Formula, Space group, System, Method, Remark, Result
CsLiMnTe₂, "I-4m2, #119", "neutral interstitial Li, supercell size: 45 atoms, reference: pure elements", HSE06 hybrid DFT, not the ground state; doubtful: it includes the strain energy of another functional's geometry, formation energy 0.94 eV
Ag2HgSiSe3Te, Cm, "(010) surface, 12.5 Å film", mBEEF, -, ionization potential 5.93 eV